{"formula": "GaAs (space group F-43m) doped with 8.1×10²⁰ cm⁻³ Sn occupying 3.7% of the Ga sublattice", "case": "periodic dopants in the neutral charge state, lattice vectors of the r2SCAN-relaxed undoped host, spin-orbit effects omitted", "xc": "r2SCAN", "remark": "the same calculation in HSE06 missed its lab check; the sampled k-points may miss some valleys", "absorption-edge blueshift for the pristine host with as many added electrons and a uniform compensating background [eV]": 0.814, "optical effective mass of the undoped host with the same number of electrons added in a jellium background [m_e]": 0.204, "Drude plasma frequency of the pristine host with the same electron concentration and a uniform compensating background [eV]": 2.35}
{"formula": "reaction IrCp(CO)2(g) + AlI3(g) + 1/2 H2(g) → IrAl(s) + CpH(g) + 2 CO(g) + 3/2 I2(g)", "xc": "RPBE//rev-vdW-DF2", "remark": "this method missed its lab check, putting depositions too far uphill", "reaction energy (electronic) [eV]": 2.19, "reaction free energy at 200 °C with each gas at 1 bar [eV]": 0.88, "reaction free energy at 300 °C with each gas at 1 bar [eV]": 0.62, "reaction free energy at 400 °C with each gas at 1 bar [eV]": 0.37}
{"formula": "Σ13 (431)[-111] symmetric tilt grain boundary in L12 Al3Sc", "xc": "r2SCAN", "shortest Al–Al interatomic distance [Å]": 2.46, "min. Al-Sc interatomic distance, d_min [Å]": 2.74, "shortest Sc–Sc interatomic distance [Å]": 3.07}
{"formula": "tetragonal (P42/nmc) Hf0.5Zr0.5O2 with Y on 6.25% of the cation sites and compensating vacancies on 1.56% of the O sites", "case": "stress-free, one quasi-random Hf15Zr15Y2O63 cell", "xc": "r2SCAN", "remark": "the same calculation in r2SCAN+rVV10 missed its lab check", "energy difference from the polar Pca2_1 phase, E − E(Pca2_1) [meV per formula unit]": 24.9}
{"formula": "polar Pca2₁ phase of ZrO₂ with 18.8 cat.% Al and compensating vacancies on 4.69% of O sites", "case": "stress-free, Zr₂₆Al₆O₆₁ SQS supercell, one configuration", "xc": "r2SCAN+rVV10", "remark": "the polar phase is strongly distorted", "volume per cation [Å³]": 32.96, "mean polar displacement of the anions from their fluorite sites [Å]": 0.178}
{"formula": "3C-SiC", "sg": "F-43m", "case": "Zr on Si's site, neutral", "xc": "r2SCAN + T-matrix and Boltzmann transport", "remark": "this method missed its lab check; may not be converged in the phonon mesh; rough, as it's largely extrapolated to long waves", "lattice thermal conductivity (LTC) with 1 × 10^21 defects/cm^3 at T = 300 K [W/(m·K)]": 76.7}
{"formula": "carbon (C)", "sg": "Fd-3m", "case": "Ce at a substitutional site", "xc": "DD-RSH-CAM", "remark": "not converged with the cell's size; not checked against measurements", "zero-phonon line energy E_ZPL for capture of an electron by the defect with charge +1 [eV]": 4.08, "relaxation energy for electron capture in charge state +1 [eV]": 0.47, "average phonon energy for electron capture in charge state +1 [meV]": 67, "lower limit of the Huang-Rhys parameter for electron capture at q = +1": 7.0, "classical electron capture barrier ΔE_b (initial charge +1) [eV]": 6.94, "luminescence peak if a centre of charge +1 captures an electron radiatively [eV]": 3.61}
{"formula": "reaction Ti(CH3NCH2)(N(CH3)2)Cl2* → Ti(N(CH3)2)Cl2* + CH3NCH2* on Si/Ti-terminated C54-TiSi2(131) (axes a < b < c)", "xc": "r2SCAN+rVV10//rev-vdW-DF2", "remark": "the same calculation in rev-vdW-DF2 missed its lab check", "E_a from the adsorbed reactant [eV]": 0.26}
{"formula": "LaNiGa", "sg": "P2₁/c", "case": "relaxed using the r2SCAN functional, a the shortest axis and c the longest", "xc": "r2SCAN", "average Fermi velocity [×10⁵ m/s]": 3.02}
{"formula": "Rb–In pair (neutral atoms, isolated)", "case": "lowest electronic state found, relative to the separated-atom limit", "xc": "scalar-relativistic MP2", "remark": "not checked against measurements", "two-body interaction energy at 0.4 Å separation [eV]": 5169.5, "two-body interaction energy at 0.45 Å separation [eV]": 3643.5, "two-body interaction energy at 0.5 Å separation [eV]": 2649.2, "two-body interaction energy at 0.6 Å separation [eV]": 1518.2, "two-body interaction energy at 0.7 Å separation [eV]": 919.5, "two-body interaction energy at 0.8 Å separation [eV]": 559.7}
{"formula": "gaseous RhHCl2", "case": "name: dichlorohydridorhodium", "xc": "ωB97M-V//ωB97X-D3(BJ)", "remark": "a ground state's spin is unsure", "ΔE_elec(singlet − triplet) [eV]": 0.07}
{"formula": "La- and F-doped o-ZrO₂ (Pca2₁), La on 12.5% of cation sites and F on 6.25% of anion sites", "case": "zero stress, single Zr₂₈La₄O₆₀F₄ SQS, single domain, axis 1 ∥ long axis, axis 3 ∥ P (fluorite reference)", "xc": "HSE06", "remark": "not checked against measurements", "piezoelectric tensor component e33 [C m⁻²]": -1.31, "piezoelectric tensor component e31 [C m⁻²]": -2.23, "piezoelectric tensor component e32 [C m⁻²]": -1.48, "piezoelectric tensor component e15 [C m⁻²]": -0.38, "piezoelectric tensor component e24 [C m⁻²]": 0.50}
{"formula": "low-density amorphous InGaZnO₄ (5.53 g/cm³)", "case": "Ga atom (bonded to 4 O at 1.84 to 1.87 Å), defect-free, melt-quenched sample 2", "xc": "r2SCAN with semicore states", "remark": "such values missed their lab check; a learned potential made the glass", "C_Q (e²qQ/h) of ⁷¹Ga [MHz]": -11.6}
{"formula": "ruthenium monoaluminide (RuAl)", "sg": "Pm-3m", "case": "(401) surface plane, unreconstructed, vicinal to Al-ended (100), second lowest-energy edge termination in PBEsol at midway chemical potentials, whose least coordinated atom is Al with 8 neighbours, with 0.5 fewer Al atoms per period than the crystal and its terraces would have", "xc": "r2SCAN+rVV10 on rescaled PBEsol geometries", "remark": "not checked against measurements", "workfunction [eV]": 3.89}
{"formula": "NBr → N + Br (gas phase)", "xc": "ωB97M-V//ωB97X-D3(BJ)", "remark": "not checked against measurements", "energy required to break the bond at T = 0 K [eV]": 2.11}
{"formula": "W-doped Σ5 (310)[001] symmetric tilt grain boundary in fcc Ir", "case": "number of solute atoms per unit GB area = 1.07 nm⁻²", "xc": "RPBE", "remark": "the same calculation in r2SCAN missed its lab check", "solute segregation energy from its most stable site in bulk Ir to the most favourable segregation site (negative for exothermic segregation) [eV]": -0.29}